With r²SCAN, we obtain for YV6Ge6 (Immm) an absorption of a small sphere in water (400 to 700 nm) of 13 μm²/μm³ and an absorption of a small sphere in water (700 to 1350 nm) of 5.1 μm²/μm³.

With r2SCAN+rVV10, we obtain for Bi2CaPd (P4/nmm) an absorption of a small sphere in water (400 to 700 nm) of 30 μm²/μm³ and an absorption of a small sphere in water (700 to 1350 nm) of 3.9 μm²/μm³.

With r²SCAN, we obtain for Co2Ga2Mg (P4/mbm) an absorption of a small sphere in water (400 to 700 nm) of 13 μm²/μm³ and an absorption of a small sphere in water (700 to 1350 nm) of 3.5 μm²/μm³.

With r²SCAN, we obtain for PtRh4Ru4 (I4/mmm) an absorption of a small sphere in water (400 to 700 nm) of 5.9 μm²/μm³ and an absorption of a small sphere in water (700 to 1350 nm) of 1.4 μm²/μm³.